WC run on Ta4Cr3 (P6/mmm), neutral Ta vacancy (15-fold site), 28-atom cell, Cr-rich (remark: doubtful: it includes the strain energy of another functional's geometry) finished: formation energy = 4.81 eV
r²SCAN+rVV10 run on GeSbTe3 (P2_1/m), sheet, N = 2 layers finished: cleavage energy = 0.37 J/m2
PET-OMat-S+D3(BJ) (machine-learned potential) run on GaAlPSb (P2/m) (remark: without LO-TO splitting) finished: highest zone-center phonon frequency = 408 cm-1
DFT (PBEsol) run on Li2CdTl (F-43m) finished: density of states within about 0.2 eV of the Fermi level = 0.253 states/eV per atom, mean Fermi velocity = 11.00 10⁵ m/s
EAM (force field) run on TaAu5 (P4/mmm), (110) surface, film thickness 8.2 Å finished: surface energy = 1.11 J/m2
BEEF-vdW run on Sc2InSe (P6_3/mmc), (11-20) surface, film thickness 3.6 Å finished: density of states within about 0.2 eV of the Fermi level = 1.094 states/eV per atom
DFT (PBEsol) run on Tl2HgSe2 (Pbam) finished: volume = 29.1 Å³/atom
r²SCAN+SOC run on SrRuCuO5 (C2/c), neutral Ru-on-Cu antisite, 32-atom cell, from the pure elements (remark: doubtful: it includes the strain energy of another functional's geometry) finished: formation energy = -1.49 eV
DFT (r2SCAN) run on Hf2TiSe6, sheet finished: lattice constant a = 6.429 Å, height between the outermost atoms = 3.075 Å
DFT (PBEsol) run on CoPd3Ni3 (R3m), (11-20) surface, 3.9 Å film finished: work function = 4.70 eV
N12 run on FeCo4Ga5 (P4/mmm), (101) surface, 11.1 Å film finished: density of states within about 0.2 eV of the Fermi level = 0.716 states/eV per atom, spin polarisation near the Fermi level = -17.25 %, largest spin moment on one atom = 1.900 μB
DFT (LDA) run on Ag2V3S6Se (P31m) finished: density of states within about 0.4 eV of the Fermi level = 0.485 states/eV per atom